Simulation summary

Q: What does HSE06 give for a defect pair of a Mg substitutional on Hf and a Mg substitutional on Hf (MgHf–MgHf) in Hf1 O2 [No. 29] (charge -1, spin 1/2, about C1 symmetry, nucleus: O with 1 O at 1.33 Å, 1 Mg at 2.06 Å and 1 Hf at 2.30 Å, with the most spin) (remark: this charge is never the stable one; the electron may be partly the host's own)?
A: The ¹⁷O A-tensor eigenvalue of smallest magnitude is 41.8 MHz, the ¹⁷O principal hyperfine coupling constant (middle by magnitude) is 44.4 MHz, the principal component of A(¹⁷O) with the largest absolute value is -220 MHz and the A_iso^core(¹⁷O) is 72.5 MHz.

Q: What does HSE06 give for Ga on Zr's site next to Ga on Zr's site in monoclinic ZrO2 [P21/c] (charge -1, spin 1/2, about C1 symmetry, nucleus: O with 4 Zr at 2.15 to 2.29 Å, 2.85 Å from the atom with the most spin) (remark: this charge is never the stable one)?
A: The ¹⁷O A-tensor eigenvalue of smallest magnitude is -0.48 MHz, the ¹⁷O principal hyperfine coupling constant (middle by magnitude) is -0.53 MHz, the principal component of A(¹⁷O) with the largest absolute value is -9.10 MHz and the A_iso^core(¹⁷O) is 2.09 MHz.

Q: What does HSE06 give for a defect pair of a Mg substitutional on Al and a Mg substitutional on Al (MgAl–MgAl) in alpha-Al2O3 [No. 167] (charge 0, spin 1, about Ci symmetry, nucleus: O with 3 Al at 1.85 to 1.93 Å and 1 Mg at 2.04 Å, 2.55 Å from the atom with the most spin, mean of 2 alike)?
A: The ¹⁷O A-tensor eigenvalue of smallest magnitude is 1.03 MHz, the ¹⁷O principal hyperfine coupling constant (middle by magnitude) is 1.16 MHz, the principal component of A(¹⁷O) with the largest absolute value is -11.4 MHz and the A_iso^core(¹⁷O) is 3.31 MHz.

Task: estimate the HSE06 result for a Co substitutional on Hf (CoHf) in ordered Hf0.5Zr0.5O2 [No. 7] (polar orthorhombic phase, Hf and Zr in alternate (001) planes, charge -3, spin 1, about C1 symmetry, nucleus: O with 1 Hf at 1.98 Å, 1 Zr at 2.04 Å and 1 Co at 2.09 Å, 2.09 Å from the atom with the most spin).
Answer: ¹⁷O A-tensor eigenvalue of smallest magnitude -10.8 MHz, ¹⁷O principal hyperfine coupling constant (middle by magnitude) -11.2 MHz, principal component of A(¹⁷O) with the largest absolute value -16.8 MHz and A_iso^core(¹⁷O) 0.66 MHz